## HfWO5 (C2, monoclinic), ε_biax = +3.6% in the (100) plane
MACE-MPA-0 (machine-learned potential) results
volume: 13.3 Å³/atom